compound  symmetry  theory  result
CaRuO3  Pnma  the RPA on formation and cohesion (on r2SCAN's orbitals)  cohesive energy in the random-phase approximation 5.06 eV atom⁻¹; compound formation energy from RPA total energies -1.96 eV atom⁻¹
ZrTiC  #12  the RPA on formation and cohesion (on r2SCAN's orbitals)  cohesive energy in the random-phase approximation 6.56 eV atom⁻¹
MgCd3S4  #215  the RPA on formation and cohesion (on r2SCAN's orbitals)  cohesive energy in the random-phase approximation 2.93 eV atom⁻¹; compound formation energy from RPA total energies -1.01 eV atom⁻¹
β-LiAsSe2  -  the RPA on formation and cohesion (on r2SCAN's orbitals)  cohesive energy in the random-phase approximation 2.90 eV atom⁻¹; compound formation energy from RPA total energies -0.65 eV atom⁻¹
Ca5Si2N6  #15  the RPA on formation and cohesion (on r2SCAN's orbitals)  cohesive energy in the random-phase approximation 4.72 eV atom⁻¹; compound formation energy from RPA total energies -1.23 eV atom⁻¹
BaSrSiO4  #11  the RPA on formation and cohesion (on r2SCAN's orbitals)  cohesive energy in the random-phase approximation 5.78 eV atom⁻¹; compound formation energy from RPA total energies -3.27 eV atom⁻¹
YPd4Al8  #139  the RPA on formation and cohesion (on r2SCAN's orbitals)  cohesive energy in the random-phase approximation 4.17 eV atom⁻¹; compound formation energy from RPA total energies -0.757 eV atom⁻¹
MoCrAl2B2  #38  the RPA on formation and cohesion (on r2SCAN's orbitals)  cohesive energy in the random-phase approximation 4.99 eV atom⁻¹; compound formation energy from RPA total energies -0.39 eV atom⁻¹
kagome FeGe  -  the RPA on formation and cohesion (on r2SCAN's orbitals)  cohesive energy in the random-phase approximation 4.08 eV atom⁻¹; compound formation energy from RPA total energies -0.04 eV atom⁻¹
Hf3TaN  #221  the RPA on formation and cohesion (on r2SCAN's orbitals)  cohesive energy in the random-phase approximation 7.06 eV atom⁻¹; compound formation energy from RPA total energies -0.683 eV atom⁻¹
L21 Co2MnSi  -  the RPA on formation and cohesion (on r2SCAN's orbitals)  cohesive energy in the random-phase approximation 4.20 eV atom⁻¹
Ba2AuIn3  Cm  the RPA on formation and cohesion (on r2SCAN's orbitals)  cohesive energy in the random-phase approximation 2.95 eV atom⁻¹